Calculated properties

formula	system	theory	remark	result
Zr(OiPr)4 adsorbed on hydroxylated α-Al2O3(0001), with 15.3 bridging OH per nm²	coverage 0.73 per nm², intact	r2SCAN+rVV10	-	sum of the net atomic Bader charges over the adsorbate 0.01 e; vacuum energy level shift on adsorption -0.16 eV
an isolated pair of neutral As and Mo atoms	lowest electronic state found, relative to the separate atoms	scalar-relativistic LDA	not checked against measurements	energy relative to the separated atoms at R = 1.3 Å 40.69 eV; energy relative to the separated atoms at R = 1.4 Å 24.49 eV; energy relative to the separated atoms at R = 1.5 Å 13.73 eV; energy relative to the separated atoms at R = 1.6 Å 6.639 eV; energy relative to the separated atoms at R = 1.8 Å -0.889 eV; energy relative to the separated atoms at R = 2 Å -3.632 eV
amorphous InGaZnO4 (cooled at 270 K/ps)	O atom (bonded to 2 Ga and 1 Zn; 2.54 Å from the defect) at an O vacancy holding one H (charge +1; as H on metal; the missing O was bonded to 1 In, 1 Ga and 1 Zn; nearest metals Ga at 2.0 Å, In at 2.1 Å, Zn at 2.7 Å, In at 3.1 Å and Ga at 3.4 Å)	r2SCAN meta-GGA	not checked against measurements; a learned potential made the glass; without the cell's charged background, about 0.2 eV higher per unit of positive charge; with the core hole its sign may differ	ΔE_B(O 1s, initial state) with respect to the pristine-film O average 0.24 eV; ΔE_B(O 1s, initial state) with respect to the same site in the defect-free cell 0.14 eV
β-Si3N4 (10-10) facet taken from the bare state to a loading of 4.5 adsorbed HF per nm²	reaction HF(g) → HF(surface, split or whole), 1.32 nm² cell	rev-vdW-DF2//r2SCAN+rVV10	not checked against measurements; a rebuilt layer, which a real surface needn't reach	integral reaction energy at this coverage, averaged from zero coverage -4.36 eV; average reaction energy from 3.0 per nm² to this coverage -4.09 eV
gas-phase dissociative electron attachment e⁻ + SeMe(iPr) → SeMe + iPr⁻	-	CCSD(T)//ωB97X-D3(BJ)	not checked against measurements	E_th (thermochemical, 0 K) 2.79 eV
Cl at the bcc Mo Σ17 (530)[001] symmetric tilt grain boundary	one solute atom per 0.87 nm²	RPBE	only its sign in r2SCAN was checked against measurements	Rice-Wang strengthening energy per solute atom (positive = strengthening, negative = embrittling), solute in its most stable site on either fracture surface -4.44 eV
reorganized form of the bare monoclinic HfO2 (001) facet after HF adsorption to a coverage of 17.1 nm⁻²	removal of one surface atom as H2O(g), 1.05 nm² cell	HSE06//r2SCAN+rVV10	not checked against measurements; a rebuilt layer, which a real surface needn't reach; an upper bound	E_removal (easiest site found, any ligands from the surface) 0.62 eV
Si(110) with chlorine termination	reaction AsH3(g) + Cl* → AsH2* + HCl(g) (exchange with a surface group; the two bonds swap partners) at a surface Si atom, 1.25 nm² cell	r2SCAN+rVV10	includes the strain of a crowded layer; its k-points omit Γ, so the gap may be too wide	calculated E_LUMO − E_HOMO of the thin slab before the step (surface states counted) 2.06 eV; calculated transition-state bandgap of the thin slab with surface states included 1.99 eV